Relaxed structures from a DFT study of Ga on Si's site next to O on C's site in SiC (P63mc)

They can include metastable forms and reference structures, such as a clean host or a free molecule. Learned potentials proposed many of the starting structures, and made any amorphous part.

A periodic cell (C199GaOSi199, charge -1), relaxed in HSE06:
400
Lattice="15.3642 0 0 -7.6821 13.3058 0 0 0 20.1129" pbc="T T T"
Si 3.071 0 0
Si 6.143 -0.001 -0.001
Si 15.359 0.003 0.005
Si 1.529 2.659 0.007
Si 4.604 2.66 0.002
Si 3.068 5.321 0.003
Si 6.141 5.322 0
Si -1.539 7.982 -0.001
Si 1.533 7.981 0.002
Si 4.606 7.983 0.001
Si 7.678 7.984 -0.001
Si -3.075 10.643 0
Si -0.003 10.643 -0.001
Si 6.142 10.645 0
Si 9.215 10.645 -0.001
C 3.071 0 1.882
C 15.358 0.006 1.893
C 1.523 2.658 1.896
C 4.6 2.66 1.886
C 7.669 2.661 1.879
C 10.732 2.664 1.861
C 13.811 2.661 1.877
C -0.002 5.321 1.876
C 3.065 5.32 1.889
C 6.138 5.322 1.885
C 9.208 5.324 1.881
C 12.277 5.327 1.871
C -1.54 7.98 1.885
C 1.53 7.979 1.887
C 4.604 7.982 1.886
C 7.676 7.985 1.885
C 10.747 7.985 1.881
C -3.076 10.642 1.884
C -0.004 10.641 1.884
C 3.067 10.638 1.88
C 6.14 10.645 1.884
C 9.213 10.645 1.881
C -1.541 13.303 1.882
C 1.528 13.303 1.876
C 4.6 13.292 1.861
Si -0.019 1.78 2.532
Si 3.064 1.771 2.522
Si 6.136 1.771 2.514
Si 9.202 1.771 2.504
Si 12.257 1.759 2.469
Si -1.547 4.448 2.487
Si 1.529 4.432 2.523
Si 4.602 4.433 2.518
Si 7.673 4.434 2.513
Si 10.744 4.434 2.505
Si -3.081 7.1 2.509
Si -0.005 7.089 2.521
Si 3.068 7.094 2.519
Si 6.14 7.097 2.516
Si 9.211 7.098 2.513
Si -4.615 9.76 2.514
Si -1.54 9.754 2.516
Si 1.532 9.752 2.517
Si 4.605 9.758 2.517
Si 7.677 9.76 2.516
Si -6.147 12.42 2.513
Si -3.076 12.417 2.515
Si -0.005 12.415 2.513
Si 3.063 12.413 2.507
Si 6.138 12.42 2.517
C 12.228 1.751 4.326
C 3.06 1.77 4.41
C 6.132 1.769 4.403
C 9.19 1.769 4.392
C 1.529 4.429 4.413
C 4.603 4.432 4.409
C 7.672 4.434 4.404
C 10.74 4.435 4.397
C -1.557 4.46 4.363
C -3.084 7.105 4.397
C -0.005 7.079 4.415
C 3.07 7.092 4.409
C 6.141 7.098 4.407
C 9.211 7.099 4.404
C -1.538 9.749 4.406
C 1.532 9.748 4.406
C -4.614 9.761 4.403
C 4.607 9.759 4.406
C 7.679 9.763 4.406
C -6.143 12.423 4.391
C -3.073 12.413 4.404
C -0.006 12.411 4.402
C 3.06 12.411 4.39
C 6.14 12.426 4.404
C -0.053 1.8 4.451
Si 13.71 2.693 4.892
Si 0.003 -0.001 5.04
Si 12.275 0.002 5.028
Si 4.6 2.658 5.035
Si 7.665 2.658 5.025
Si 10.721 2.652 5.01
Si -0.013 5.296 5.046
Si 3.067 5.317 5.036
Si 6.138 5.323 5.03
Si 9.207 5.324 5.026
Si 12.274 5.335 5.012
Si -1.539 7.973 5.03
Si 1.531 7.973 5.034
Si 4.605 7.986 5.03
Si 7.676 7.99 5.029
Si 10.747 7.989 5.026
Si -3.073 10.64 5.028
Si -0.002 10.637 5.028
Si 3.068 10.644 5.029
Si -6.148 10.652 5.029
Si 6.143 10.656 5.032
Si -4.609 13.302 5.033
Si -1.539 13.3 5.028
Si 1.53 13.3 5.024
Si 1.526 2.661 5.058
O 13.266 2.812 6.495
C 12.255 0.022 6.881
C 1.626 2.644 6.925
C 4.635 2.659 6.917
C 7.663 2.66 6.911
C 10.672 2.663 6.9
C -0.013 5.247 6.933
C 3.077 5.32 6.92
C 6.142 5.327 6.916
C 9.203 5.33 6.912
C 12.263 5.351 6.901
C -1.532 7.961 6.915
C 1.535 7.965 6.918
C 4.611 7.989 6.915
C 7.678 7.993 6.914
C 10.751 7.988 6.911
C -6.133 10.634 6.914
C -3.062 10.631 6.913
C 0.003 10.633 6.913
C 3.075 10.644 6.914
C 6.15 10.662 6.914
C -7.568 13.263 6.876
C -4.568 13.292 6.916
C -1.527 13.298 6.913
C 1.524 13.303 6.909
Si 1.576 0.872 7.536
Si 4.628 0.884 7.543
Si 7.682 0.885 7.539
Si 10.753 0.883 7.527
Si 6.147 3.55 7.543
Si 9.179 3.552 7.539
Si 12.164 3.596 7.473
Si -1.53 6.176 7.544
Si 1.52 6.172 7.548
Si 4.606 6.215 7.544
Si 7.673 6.22 7.541
Si 10.738 6.223 7.54
Si -3.067 8.858 7.541
Si 0.003 8.857 7.541
Si 3.071 8.871 7.541
Si 6.144 8.889 7.541
Si 9.22 8.875 7.541
Si -4.597 11.524 7.541
Si -1.53 11.524 7.54
Si 1.539 11.53 7.537
Si 7.701 11.547 7.537
Si 4.614 11.576 7.53
Ga 13.939 0.974 7.588
Si 3.104 3.545 7.551
Si 0.08 3.429 7.656
C 1.551 0.89 9.44
C 4.622 0.886 9.438
C 7.689 0.888 9.434
C 10.763 0.886 9.427
C 3.1 3.549 9.445
C 12.323 3.536 9.369
C 6.158 3.551 9.437
C 9.225 3.551 9.432
C -1.521 6.201 9.437
C 1.547 6.213 9.44
C 4.615 6.214 9.437
C 7.686 6.214 9.434
C 10.761 6.207 9.431
C -3.066 8.865 9.434
C 0.005 8.868 9.434
C 3.079 8.877 9.435
C 6.15 8.879 9.435
C 9.224 8.871 9.435
C -4.6 11.529 9.436
C -1.53 11.529 9.434
C 1.541 11.533 9.432
C 4.617 11.547 9.431
C 7.694 11.538 9.436
C 0.061 3.568 9.534
C 13.845 0.896 9.568
Si 9.23 0.002 10.05
Si 10.773 2.657 10.032
Si -3.058 5.312 10.035
Si 3.084 10.655 10.049
Si 6.153 10.659 10.048
Si 0.011 0.008 10.077
Si 3.08 0.001 10.056
Si 12.308 0.013 10.069
Si -1.5 2.664 10.068
Si 1.571 2.662 10.087
Si 4.625 2.66 10.061
Si 7.691 2.661 10.055
Si 0.026 5.328 10.084
Si 3.081 5.321 10.058
Si 6.151 5.325 10.055
Si 9.223 5.324 10.052
Si -4.604 7.982 10.053
Si -1.529 7.976 10.053
Si 1.545 7.985 10.054
Si 4.615 7.99 10.054
Si 7.685 7.989 10.053
Si -6.141 10.649 10.054
Si -3.066 10.642 10.054
Si 0.007 10.643 10.052
Si -1.528 13.304 10.055
C 9.224 0 11.94
C 4.62 2.659 11.949
C 7.69 2.661 11.942
C 10.767 2.665 11.928
C -3.067 5.317 11.93
C 3.079 5.323 11.947
C 6.15 5.324 11.943
C 9.223 5.324 11.94
C -4.605 7.983 11.941
C -1.531 7.983 11.942
C 1.542 7.986 11.944
C 4.614 7.987 11.943
C 7.686 7.986 11.941
C -6.138 10.645 11.944
C -3.066 10.643 11.942
C 0.006 10.644 11.941
C 3.078 10.648 11.941
C 6.151 10.65 11.941
C -4.598 13.303 11.948
C -1.529 13.304 11.943
C 12.287 -0.001 11.961
C -1.532 2.678 11.965
C 1.557 2.655 11.97
C 0.006 5.335 11.968
C -7.663 13.303 11.967
Si 0.007 1.776 12.578
Si 3.085 1.769 12.584
Si 6.154 1.773 12.572
Si 9.229 1.776 12.561
Si 12.301 1.777 12.572
Si -1.53 4.441 12.581
Si 1.543 4.435 12.578
Si 4.615 4.435 12.572
Si 7.687 4.436 12.568
Si 10.762 4.435 12.561
Si -3.068 7.093 12.562
Si 0.006 7.102 12.58
Si 3.078 7.098 12.571
Si 6.149 7.099 12.569
Si 9.222 7.098 12.567
Si -4.604 9.757 12.569
Si -1.531 9.757 12.568
Si 1.544 9.759 12.568
Si 4.615 9.762 12.567
Si 7.686 9.762 12.568
Si -6.135 12.418 12.581
Si -3.066 12.417 12.57
Si 0.007 12.419 12.568
Si 3.077 12.42 12.575
Si 6.152 12.424 12.573
C 0.004 1.776 14.472
C 3.081 1.771 14.474
C 6.15 1.773 14.464
C 9.223 1.775 14.457
C 12.293 1.776 14.467
C -1.534 4.441 14.473
C 1.54 4.436 14.471
C 4.612 4.435 14.466
C 7.684 4.436 14.461
C 10.758 4.436 14.457
C -3.07 7.096 14.458
C 0.004 7.102 14.471
C 3.076 7.097 14.465
C 6.148 7.097 14.462
C 9.22 7.098 14.46
C -4.606 9.757 14.463
C -1.534 9.757 14.462
C 1.54 9.758 14.462
C 4.612 9.759 14.462
C 7.685 9.759 14.462
C -6.137 12.417 14.473
C -3.068 12.417 14.465
C 0.003 12.418 14.462
C 3.072 12.417 14.468
C 6.149 12.419 14.467
Si 0.004 0 15.085
Si 6.149 -0.001 15.083
Si 9.22 0 15.081
Si 12.293 0.001 15.082
Si -1.535 2.663 15.085
Si 1.541 2.66 15.088
Si 4.614 2.661 15.087
Si 7.686 2.661 15.08
Si 10.758 2.662 15.08
Si -3.072 5.324 15.083
Si 0.003 5.325 15.087
Si 3.076 5.323 15.086
Si 6.148 5.323 15.083
Si 9.221 5.323 15.078
Si -4.607 7.983 15.08
Si -1.535 7.984 15.083
Si 1.54 7.986 15.085
Si 4.612 7.985 15.083
Si 7.684 7.985 15.081
Si -6.142 10.644 15.086
Si -3.07 10.644 15.083
Si 0.003 10.644 15.082
Si 3.075 10.645 15.083
Si 6.149 10.646 15.083
Si -4.604 13.304 15.09
C 0.001 0 16.972
C 3.074 -0.001 16.976
C 6.145 -0.001 16.97
C 9.217 0 16.967
C 12.291 -0.001 16.969
C -1.537 2.662 16.971
C 1.537 2.661 16.974
C 4.609 2.662 16.974
C 7.681 2.661 16.966
C 10.753 2.663 16.967
C 0.001 5.323 16.973
C 3.074 5.322 16.973
C 6.145 5.323 16.97
C 9.217 5.324 16.965
C 12.289 5.324 16.969
C -4.61 7.984 16.967
C -1.538 7.984 16.97
C 1.537 7.984 16.971
C 4.609 7.983 16.97
C 7.682 7.984 16.968
C -6.146 10.644 16.972
C -3.073 10.644 16.97
C 0 10.644 16.969
C 3.072 10.643 16.969
C 6.147 10.644 16.97
Si 1.536 0.887 17.602
Si 4.61 0.887 17.601
Si 7.681 0.887 17.596
Si 10.753 0.887 17.593
Si 13.827 0.887 17.597
Si 0 3.548 17.6
Si 3.072 3.548 17.603
Si 6.145 3.549 17.598
Si 9.215 3.55 17.593
Si 12.289 3.549 17.595
Si -1.538 6.209 17.597
Si 1.537 6.21 17.6
Si 4.609 6.21 17.6
Si 7.681 6.21 17.597
Si 10.752 6.21 17.595
Si -3.074 8.87 17.598
Si -0.001 8.87 17.598
Si 3.072 8.87 17.6
Si 6.145 8.871 17.599
Si 9.217 8.87 17.598
Si -4.609 11.531 17.601
Si -1.537 11.531 17.598
Si 1.536 11.531 17.596
Si 4.609 11.529 17.595
Si 7.681 11.533 17.601
C 1.533 0.887 19.494
C 4.607 0.887 19.491
C 7.678 0.887 19.487
C 10.75 0.886 19.482
C 13.824 0.885 19.487
C -0.004 3.547 19.49
C 3.067 3.547 19.496
C 6.139 3.549 19.489
C 12.285 3.549 19.485
C 9.209 3.551 19.481
C -1.54 6.209 19.488
C 1.535 6.209 19.49
C 4.605 6.209 19.492
C 7.676 6.211 19.488
C 10.747 6.211 19.485
C -3.076 8.869 19.49
C -0.003 8.869 19.49
C 3.069 8.868 19.491
C 6.142 8.87 19.49
C 9.214 8.871 19.489
C -4.611 11.531 19.491
C -1.539 11.53 19.49
C 1.533 11.53 19.487
C 4.605 11.526 19.483
C 7.679 11.534 19.493
Si 9.214 -0.001 20.107
Si 7.675 2.662 20.108
Si 10.743 2.663 20.097
Si 13.822 2.66 20.106
Si -0.001 5.322 20.108
Si 9.211 5.323 20.108
Si 12.283 5.324 20.103
Si 10.75 7.984 20.11
Si 3.069 10.641 20.11
Si 4.604 13.298 20.099

A periodic cell (C199GaOSi199, charge +1), relaxed in DD-r2SCAN (15.1% exact exchange):
400
Lattice="15.3472 0 0 -7.6736 13.2911 0 0 0 20.0951" pbc="T T T"
Si -0.001 0 0
Si 6.139 0 -0.001
Si 9.208 0 -0.001
Si -1.536 2.658 0
Si 1.535 2.658 0
Si 7.673 2.659 -0.002
Si -3.07 5.317 0
Si -0.001 5.317 0
Si 3.069 5.317 0
Si 6.139 5.317 0
Si 9.207 5.317 -0.001
Si -4.605 7.975 -0.001
Si 4.604 7.975 0
Si 7.673 7.975 0
Si -6.139 10.633 -0.001
Si -3.07 10.633 -0.002
Si -0.001 10.634 -0.001
Si 3.069 10.633 -0.002
Si 6.138 10.633 0
C -0.001 0 1.884
C 6.139 0 1.883
C 9.208 0 1.883
C 1.535 2.658 1.885
C 4.606 2.659 1.88
C 7.673 2.659 1.882
C 10.74 2.659 1.88
C 13.811 2.658 1.885
C -3.07 5.317 1.884
C 0 5.318 1.885
C 3.069 5.317 1.884
C 6.138 5.317 1.884
C 9.208 5.317 1.884
C -4.605 7.975 1.884
C -1.537 7.977 1.88
C 1.536 7.977 1.88
C 4.604 7.975 1.884
C 7.673 7.975 1.884
C -6.139 10.633 1.884
C -3.07 10.633 1.882
C -0.001 10.634 1.883
C 3.069 10.633 1.882
C 6.138 10.633 1.884
C -4.604 13.289 1.88
C 4.603 13.289 1.88
Si -0.001 1.772 2.512
Si 3.074 1.77 2.504
Si 6.139 1.772 2.509
Si 9.207 1.772 2.509
Si 12.272 1.77 2.504
Si -1.535 4.431 2.512
Si 1.534 4.431 2.512
Si 4.604 4.43 2.51
Si 7.673 4.431 2.511
Si 10.742 4.43 2.51
Si -3.07 7.089 2.51
Si 0 7.095 2.504
Si 3.069 7.089 2.51
Si 6.138 7.089 2.511
Si 9.208 7.089 2.511
Si -4.605 9.747 2.511
Si -1.536 9.748 2.509
Si 1.535 9.748 2.509
Si 4.604 9.747 2.511
Si 7.673 9.747 2.511
Si -6.139 12.405 2.51
Si -3.069 12.405 2.509
Si -0.001 12.405 2.51
Si 3.068 12.405 2.509
Si 6.138 12.405 2.51
C -0.001 1.773 4.405
C 3.081 1.765 4.39
C 6.141 1.772 4.401
C 9.205 1.772 4.401
C 12.265 1.765 4.39
C -1.534 4.43 4.405
C 1.533 4.43 4.405
C 4.604 4.43 4.403
C 7.673 4.431 4.402
C 10.742 4.43 4.402
C -3.07 7.09 4.402
C -0.001 7.103 4.39
C 3.069 7.09 4.403
C 6.138 7.089 4.402
C 9.208 7.089 4.402
C -4.605 9.747 4.402
C -1.536 9.75 4.401
C 1.535 9.75 4.401
C 4.604 9.747 4.402
C 7.673 9.747 4.402
C -6.139 12.405 4.403
C -3.068 12.404 4.401
C -0.001 12.405 4.401
C 3.067 12.404 4.401
C 6.138 12.405 4.403
Si -0.001 0 5.02
Si 6.139 0 5.02
Si 9.207 0 5.02
Si 1.554 2.647 5.008
Si 13.793 2.647 5.008
Si 4.609 2.657 5.02
Si 7.673 2.659 5.021
Si 10.737 2.657 5.019
Si -3.071 5.317 5.02
Si 0 5.339 5.008
Si 3.07 5.317 5.02
Si 6.139 5.317 5.021
Si 9.207 5.317 5.021
Si -4.605 7.975 5.021
Si -1.537 7.98 5.019
Si 1.536 7.98 5.019
Si 4.604 7.975 5.021
Si 7.673 7.975 5.021
Si -6.14 10.633 5.021
Si -3.07 10.633 5.021
Si -0.001 10.634 5.02
Si 3.069 10.633 5.021
Si 6.138 10.633 5.021
Si -4.601 13.287 5.019
Si 4.6 13.287 5.019
C -0.001 0.001 6.91
C 6.14 -0.001 6.907
C 9.206 -0.001 6.907
C 1.627 2.605 6.885
C 13.72 2.605 6.885
C 4.621 2.659 6.909
C 7.673 2.659 6.908
C 10.725 2.659 6.909
C -3.07 5.317 6.91
C 3.068 5.316 6.91
C 6.139 5.318 6.908
C 9.207 5.318 6.908
C 0 5.423 6.885
C -4.606 7.975 6.908
C -1.544 7.99 6.909
C 1.543 7.99 6.909
C 4.605 7.975 6.908
C 7.673 7.975 6.907
C -6.14 10.632 6.908
C -3.07 10.633 6.908
C -0.001 10.635 6.907
C 3.069 10.633 6.908
C 6.139 10.632 6.908
C -4.596 13.277 6.909
C 4.595 13.276 6.909
Ga 0 3.545 7.336
Si 1.547 0.877 7.518
Si 4.607 0.884 7.53
Si 7.673 0.887 7.533
Si 10.739 0.884 7.53
Si 13.799 0.877 7.518
Si 3.084 3.538 7.518
Si 6.144 3.545 7.532
Si 9.201 3.545 7.532
Si 12.262 3.538 7.517
Si -1.537 6.219 7.517
Si 1.536 6.219 7.518
Si 4.605 6.204 7.532
Si 7.673 6.204 7.533
Si 10.741 6.204 7.532
Si -3.074 8.866 7.532
Si 0 8.865 7.53
Si 3.073 8.866 7.532
Si 6.14 8.86 7.533
Si 9.206 8.86 7.533
Si -4.602 11.514 7.532
Si -1.535 11.519 7.533
Si 1.534 11.519 7.533
Si 4.601 11.514 7.532
Si 7.673 11.518 7.532
C 1.514 0.91 9.423
C 4.601 0.888 9.425
C 7.673 0.887 9.425
C 10.745 0.888 9.425
C 13.832 0.91 9.423
C 6.132 3.547 9.426
C 9.213 3.547 9.426
C 3.039 3.55 9.423
C 12.307 3.55 9.423
C -1.525 6.174 9.423
C 1.524 6.174 9.423
C 4.601 6.201 9.426
C 7.673 6.203 9.426
C 10.745 6.202 9.426
C -3.069 8.855 9.426
C 0 8.858 9.425
C 3.068 8.855 9.426
C 6.138 8.861 9.426
C 9.208 8.861 9.426
C -4.609 11.523 9.426
C -1.536 11.519 9.425
C 1.535 11.519 9.425
C 4.608 11.523 9.426
C 7.673 11.522 9.426
O 0 3.545 9.633
Si 3.074 0.001 10.05
Si 6.14 0 10.047
Si 9.206 0 10.047
Si 12.272 0.001 10.05
Si 4.606 2.654 10.05
Si 7.673 2.657 10.048
Si 10.74 2.654 10.05
Si 6.139 5.318 10.048
Si 9.206 5.318 10.048
Si -1.532 7.979 10.05
Si 1.531 7.979 10.05
Si 4.605 7.975 10.048
Si 7.673 7.975 10.048
Si 10.741 7.975 10.048
Si -3.069 10.634 10.048
Si -0.001 10.635 10.047
Si 3.068 10.634 10.048
Si 6.139 10.632 10.048
Si 9.207 10.632 10.048
Si 1.594 2.624 10.095
Si 13.752 2.624 10.095
Si 3.076 5.321 10.054
Si 12.27 5.321 10.054
Si 0 5.386 10.095
Si 7.673 13.283 10.054
C 0 0 11.933
C 3.067 0.002 11.931
C 6.138 0.001 11.93
C 9.208 0.001 11.93
C 12.279 0.002 11.931
C -1.528 2.663 11.936
C 1.527 2.663 11.936
C 4.601 2.66 11.931
C 7.673 2.659 11.931
C 10.745 2.66 11.931
C -3.071 5.317 11.933
C 0 5.309 11.936
C 3.07 5.317 11.933
C 6.138 5.317 11.931
C 9.208 5.317 11.931
C -4.605 7.975 11.931
C -1.535 7.973 11.931
C 1.534 7.973 11.931
C 4.604 7.975 11.931
C 7.673 7.975 11.931
C -6.14 10.633 11.931
C -3.071 10.633 11.931
C 0 10.633 11.93
C 3.07 10.633 11.931
C 6.139 10.633 11.931
Si 0 1.76 12.575
Si 3.08 1.766 12.57
Si 6.141 1.771 12.562
Si 9.205 1.771 12.562
Si 12.266 1.766 12.57
Si -1.546 4.437 12.575
Si 1.545 4.437 12.575
Si 4.608 4.432 12.565
Si 7.673 4.431 12.562
Si 10.738 4.432 12.565
Si -3.074 7.093 12.565
Si 0 7.101 12.57
Si 3.073 7.092 12.565
Si 6.14 7.09 12.562
Si 9.207 7.09 12.562
Si -4.605 9.747 12.562
Si -1.536 9.75 12.561
Si 1.534 9.75 12.561
Si 4.604 9.747 12.562
Si 7.673 9.746 12.562
Si -6.138 12.401 12.565
Si -3.068 12.404 12.561
Si -0.001 12.405 12.561
Si 3.067 12.404 12.562
Si 6.137 12.4 12.565
C 6.138 1.773 14.449
C 9.208 1.773 14.449
C 7.673 4.431 14.45
C -4.605 9.747 14.45
C -1.535 9.747 14.449
C 1.534 9.747 14.449
C 4.604 9.747 14.45
C -3.071 12.406 14.449
C -0.001 12.405 14.449
C 3.069 12.406 14.449
C 0 1.773 14.453
C 3.067 1.774 14.451
C 12.279 1.774 14.451
C -1.535 4.431 14.453
C 1.534 4.431 14.453
C 4.604 4.431 14.451
C 10.742 4.431 14.451
C -3.07 7.089 14.451
C 0 7.087 14.451
C 3.069 7.089 14.451
C 6.138 7.089 14.45
C 9.208 7.089 14.45
C 7.673 9.747 14.45
C -6.14 12.405 14.451
C 6.139 12.405 14.451
Si 6.139 0 15.072
Si 9.207 0 15.072
Si -1.536 2.658 15.079
Si 1.535 2.658 15.079
Si 4.606 2.66 15.075
Si 7.673 2.659 15.073
Si 10.74 2.66 15.075
Si -0.001 5.318 15.079
Si 3.072 5.319 15.076
Si 6.14 5.318 15.074
Si 9.206 5.318 15.074
Si 12.274 5.319 15.076
Si -1.537 7.976 15.075
Si 1.536 7.976 15.075
Si 4.605 7.976 15.074
Si 7.673 7.975 15.073
Si 10.741 7.976 15.074
Si -3.07 10.633 15.073
Si 0 10.634 15.072
Si 3.069 10.633 15.073
Si 6.139 10.631 15.074
Si 9.207 10.632 15.074
Si -4.605 13.289 15.075
Si 4.603 13.289 15.075
Si 7.673 13.288 15.077
C -0.001 0 16.956
C 3.069 0.001 16.955
C 6.138 0 16.954
C 9.208 0 16.954
C 12.277 0.001 16.955
C -1.535 2.659 16.957
C 1.534 2.659 16.957
C 4.603 2.659 16.955
C 7.673 2.658 16.954
C 10.743 2.659 16.955
C -3.07 5.317 16.956
C -0.001 5.317 16.956
C 3.069 5.317 16.956
C 6.138 5.317 16.955
C 9.208 5.317 16.955
C -4.605 7.975 16.955
C -1.535 7.975 16.955
C 1.534 7.975 16.955
C 4.604 7.975 16.955
C 7.673 7.975 16.955
C -6.14 10.633 16.955
C -3.07 10.633 16.954
C 0 10.633 16.954
C 3.069 10.633 16.954
C 6.138 10.633 16.955
Si 1.534 0.886 17.586
Si 4.604 0.886 17.585
Si 7.673 0.886 17.584
Si 10.742 0.886 17.584
Si 13.812 0.886 17.586
Si -0.001 3.545 17.587
Si 3.07 3.545 17.586
Si 6.139 3.545 17.584
Si 9.207 3.545 17.584
Si 12.276 3.545 17.586
Si -1.536 6.204 17.586
Si 1.535 6.204 17.586
Si 4.604 6.203 17.586
Si 7.673 6.203 17.585
Si 10.742 6.203 17.586
Si -3.071 8.862 17.584
Si -0.001 8.862 17.584
Si 3.07 8.862 17.584
Si 6.139 8.861 17.585
Si 9.207 8.861 17.585
Si -4.605 11.519 17.584
Si -1.535 11.519 17.584
Si 1.534 11.519 17.584
Si 4.604 11.519 17.584
Si 7.673 11.518 17.586
C 1.534 0.886 19.474
C 4.604 0.886 19.473
C 7.673 0.887 19.473
C 10.742 0.886 19.473
C 13.812 0.886 19.474
C -0.001 3.545 19.475
C 3.069 3.545 19.474
C 6.139 3.545 19.472
C 9.207 3.545 19.472
C 12.277 3.545 19.474
C -1.535 6.203 19.474
C 1.534 6.203 19.474
C 4.604 6.203 19.474
C 7.673 6.203 19.474
C 10.743 6.203 19.474
C -3.071 8.861 19.472
C 0 8.861 19.473
C 3.069 8.861 19.472
C 6.138 8.861 19.474
C 9.208 8.861 19.474
C -4.605 11.519 19.472
C -1.535 11.519 19.473
C 1.534 11.519 19.473
C 4.604 11.519 19.472
C 7.673 11.519 19.474
Si 3.069 -0.001 20.093
Si 12.277 -0.001 20.093
Si 4.605 2.659 20.093
Si 10.741 2.659 20.093
Si -1.536 7.976 20.093
Si 1.535 7.976 20.093
